trigonal rubidium mercury thallium chloride (RbHgTlCl6) (P312), (11-20) surface, 10.2-Å-thick slab; HISS; VBM depth below vacuum 8.7 eV
rhombohedral francium rubidium silver arsenide (FrRb2Ag3As2) (R-3m), neutral fluorine in an interstitial position, 32-site supercell; r2SCAN meta-GGA; largest host-atom relaxation distance 0.220 Å
monoclinic hafnium titanium selenide (HfTiSe4) (C2/m); rev-vdW-DF2; density of states within about 0.2 eV of the Fermi energy 0.214 states/eV per atom
rhombohedral Mg2Zn3S4Te(11-20) surface (R3m), 3.9-Å-thick slab; N12; calculated Eg 2.6 eV
rhombohedral Y8CSe3S4 (R-3m), neutral interstitial yttrium, 32-site supercell; MS-B86bl; density of states within about 0.4 eV of the Fermi energy 0.393 states/eV per atom
monoclinic Hf2S3Te (Pm), two-dimensional (2D) nanosheet, 1L; HLE17 (remark: doubtful); electron affinity 6.1 eV
monoclinic intermetallic La2NiAgZn(010) surface (P21/m), 6.7-Å-thick slab; DFT (PBEsol); surface formation energy 1.1 J m-2
SrLa2Ag2Al7 (C2/m), neutral La vacancy, 36-atom cell, from the pure elements; DFT (PBEsol); energy of formation 2.8 eV
tetragonal Na2CdSiSe4(100) surface (I-4), 6.7-Å-thick slab; HSE06 hybrid DFT; VBM depth below vacuum 6.1 eV
monoclinic Sc3AsTe3 (P21/m), neutral vacant scandium site (next to 1 As and 5 Te), 28 atoms per supercell, pure elements as reference; vdW-DF2 (remark: doubtful: it includes the strain energy of another functional's geometry); energy of formation 4.0 eV
monoclinic Ti4GeSb7 (Pm); DFT (PBEsol); density of states within about 0.4 eV of the Fermi energy 0.407 states/eV per atom
tetragonal barium zirconium iron oxide (Ba2ZrFeO6) (I4/mmm), neutral nitrogen in an interstitial position, 30-site supercell; GAM; density of states within about 0.4 eV of the Fermi energy 0.158 states/eV per atom; spin polarization near EF 42.44 %; total magnetization of the cell 13.12 Bohr magnetons; largest local magnetic moment (spin contribution) 3.920 Bohr magnetons
orthorhombic zinc tin oxide (ZnSnO3) (Pnc2), (010) surface, 15.6-Å-thick slab; mBEEF (remark: doubtful: it includes the strain energy of another functional's geometry); surface formation energy 1.2 J m-2
tetragonal SnSTe (I41md), neutral tellurium antisite on the tin site, 24 atoms per supercell, pure elements as reference; HSE06 hybrid DFT (remark: doubtful: it includes the strain energy of another functional's geometry); energy of formation 0.8 eV
tetragonal intermetallic Au7CuAl2(100) surface (I4/mmm), 4.1-Å-thick slab; r2SCAN meta-GGA; calculated Eg 0.0 eV
cubic potassium tantalum oxide (KTaO3) (Pm-3m), palladium-for-tantalum substitution, 1-in-7 replacement; DFT (PBEsol) (remark: doubtful); total magnetization of the cell 0.165 Bohr magnetons; largest local magnetic moment (spin contribution) 0.009 Bohr magnetons